According to DFT (r2SCAN), SnIn2CdAs3P (space group P1) has an energy relative to the Cm order with 67% unlike pairs of 9.509 meV/atom.
At the rVV10 level, Nb2TaSe6H3 (space group Cm) (Cm order with 33% unlike pairs) shows an energy relative to the Cm order with 67% unlike pairs of 0.381 meV/atom.
At the DFT (r2SCAN) level, Cu2MgSiS2TeSe (space group P1) shows an energy relative to the Cm order with 67% unlike pairs of 12.28 meV/atom.
At the WC level, Ag2HgSiSeTe3 (space group Cm) (Cm order with 50% unlike pairs) (remark: doubtful: it includes the strain energy of another functional's geometry) shows an energy relative to the Cm order with 67% unlike pairs of 78.85 meV/atom.
At the DFT (r2SCAN) level, HgCu2SiSeTe3 (space group P1) shows an energy relative to the Cm order with 67% unlike pairs of 19.85 meV/atom.
According to DFT (r2SCAN), Cs3PSeS2 (space group Cc) has an energy relative to the Cm order with 67% unlike pairs of -0.744 meV/atom.
According to hybrid DFT (HSE06), ZnCu2SiSSe3 (space group Cc) has an energy relative to the Cm order with 67% unlike pairs of 1.601 meV/atom.
At the hybrid DFT (HSE06) level, NiCo2Fe3Mn6 (space group Cm) (Cm order with 33% unlike pairs) (remark: doubtful: it includes the strain energy of another functional's geometry) shows an energy relative to the Cm order with 67% unlike pairs of -0.337 meV/atom.
According to DFT (LDA), Bi3Ga2AlCd3Te3 (space group Cm) (Cm order with 56% unlike pairs) (remark: doubtful: it includes the strain energy of another functional's geometry) has an energy relative to the Cm order with 67% unlike pairs of -0.080 meV/atom.